First-principles data

formula	symmetry	case	theory	remark	result
4H-carborundum	#186	O_C–C_Si complex, 4H polytype, charge 0, on the Si site with 4 C at 1.88 to 1.89 Å and the C site with 4 Si at 1.88 to 1.90 Å, atom: O with 3 Si at 1.83 to 1.84 Å, part of the defect	r2SCAN ΔSCF	such values missed their lab check	ΔE_B(O 1s) relative to O_C (q = +2) -1.17 eV; initial-state contribution to the O 1s core-level shift relative to substitutional O on the C site in charge state +2 -1.70 eV; final-state contribution to the O 1s core-level shift relative to O on the C site in charge state +2 0.53 eV
elemental silicon (Si)	#227	Ga_Si at the ESF on the (111) plane, defect charge 0, associated charge carrier included, high-doping limit	r2SCAN (VASP)	not checked against measurements	ΔE_seg (site adjacent to the fault plane, nearest position, negative = segregation favored) -0.070 eV; ΔE_seg (most favorable site near the fault, negative = segregation favored) -0.086 eV
w-aluminium nitride	-	Zr_Al, q = +1, w/o free-carrier scattering, directional avg.	PBEsol (partly with r2SCAN force constants) + T-matrix and Boltzmann transport	the same calculation in r2SCAN missed its lab check on dopants that give free carriers; the defect's scattering is probably a little low	threshold defect concentration (10% decrease in lattice thermal conductivity κ_lat, 300 K) 3.2e+18 cm⁻³; threshold defect concentration (50% decrease in lattice thermal conductivity κ_lat, 300 K) 6e+19 cm⁻³
amorphous InGaZnO4 of low density (4.75 g/cm³)	-	Ga atom (bonded to 4 O; 2.45 Å from the defect) at interstitial H (charge +1; as a hydroxyl; nearest metals Ga at 2.4 Å, In at 2.7 Å, Ga at 3.3 Å, Zn at 3.5 Å and Ga at 3.7 Å)	HSE06 on r2SCAN geometries	such values missed their lab check; a learned potential made the glass	gallium-71 quadrupolar coupling C_Q 11.2 MHz
Rh(C₂H₄)Cl₂* → RhCl₂* + C₂H₄* on Rh(111)	-	-	RPBE//rev-vdW-DF2	this method puts whole depositions too far uphill	Δ_rE for separately adsorbed species 0.12 eV
isolated neutral N–Na atom pair	-	head-on approach along the lowest potential curve found, at the stated c.m. energy	scalar-relativistic Hartree-Fock	not checked against measurements	apsis of the collision at 1000 eV 0.2776 angstrom; apsis of the collision at 3000 eV 0.1525 angstrom
gas-phase reaction Al(C2H5)2(MeCp) → Al(C2H5)(MeCp)(CH2) + CH3	-	-	ωB97M(2)//PBE0-D3(BJ)	not checked against measurements	enthalpy of reaction at 298 K 349.5 kJ mol⁻¹
gaseous InH2(NEt2)⁻	-	doublet, anion of: (diethylamido)dihydridoindium	ωB97X-D3(BJ)	-	ZPE correction 4.034 eV
tetragonal (P42/nmc) ZrO2 with V on 12.5% of the cation sites and N on 6.25% of the anion sites	-	stress-free, one quasi-random Zr28V4O60N4 cell	HSE06 hybrid DFT	not checked against measurements; the tetragonal cell is distorted, and is tetragonal only on average	⟨ε_∞⟩ 4.98
Ta in place of one Ir atom 2.3 Å below the Al/Ir-terminated IrAl(110) surface	-	-	r2SCAN+rVV10 on rescaled rev-vdW-DF2 geometries	the same calculation in rev-vdW-DF2 missed its lab check on pure metals	ΔE_sub (Ta from Ta(s), Ir to Ir(s)) 1.68 eV; seg. energy (ref. like site at depth 4.4 Å, negative favors this site) -1.57 eV
sixth transition state in the aqueous cleavage of the Si-N bond of Si(NH2)3-N(SiH3)2 (a cluster model of silicon nitride) by water (helped by NH4⁺)	-	3 further explicit waters, etchant at 1 mol/L, associative path; at this point: H transfer	B3LYP-D4/C-PCM	-	distance between the central Si and the leaving N 2.016 angstrom; absolute value of the imaginary frequency 1006 cm⁻¹
gaseous FeI2(CO)2	-	name: dicarbonyldiiodoiron	PBE0-D3(BJ)//ωB97X-D3(BJ)	a ground state's spin is unsure	triplet–quintet electronic energy gap, E(triplet) − E(quintet) 0.18 eV
Ir_3 on TiN(111) whose next N layer is fully replaced by O	-	lowest-energy flat-lying configuration	r2SCAN+rVV10	the flat form may be barely stable, or a saddle; an idealized termination	shortest Ir-Ir distance in the cluster 2.38 angstrom; shortest interatomic distance to O in the surface 2.01 angstrom; cluster charge by Bader (QTAIM) partitioning 0.66 e; net Hirshfeld spin moment of the cluster 3.0 μ_B; adhesion energy of the cluster to the support, without cluster relaxation energy (positive = attractive) 2.89 eV
*CO₂ → *CO + *O on Al₃Ta(110) (Al-terminated)	-	-	harmonic transition-state theory on RPBE//rev-vdW-DF2	the saddle has no imaginary mode on a rigid slab; a lower minimum than the products' lies just after the saddle	log10 of the reverse rate coefficient in s⁻¹ per surface site at 300 °C, for unit coverages of the reacting species 4.2
a-WO₃ surface (4.1 OH nm⁻²) representing the native oxide of tungsten	-	reaction RuCpEt(CO)2 → Ru(C5H5)Et(CO)* + CO (RuCpEt(CO)2 = dicarbonyl(cyclopentadienyl)(ethyl)ruthenium), supercell area 1.46 nm², p_gas = 10 Pa	transition-state theory on optB88-vdW//r2SCAN+rVV10	r2SCAN+rVV10 missed its lab check on sticking probabilities; may be too low, as electrons probably enter the slab's coarsely sampled conduction band; one patch of a glass that a learned potential made; with estimated vibrations	log10(r_net / s⁻¹) per site at 150 °C, competing reactions neglected -12.9; log10(r_net / s⁻¹) per site at 250 °C, competing reactions neglected -10.6; log10(r_net / s⁻¹) per site at 350 °C, competing reactions neglected -9.1; log10(r_net / s⁻¹) per site at 450 °C, competing reactions neglected -7.9
bare silicon (001) wafer surface, 2×1 reconstructed	-	neutral Sn atom on Si's site, surface supercell of 2.36 nm²	r2SCAN+rVV10	-	average Sn–host bond length for Sn in the sixth atomic layer 2.53 angstrom; mean length of the Sn atom's bonds to the host (in the ninth atomic layer) 2.53 Å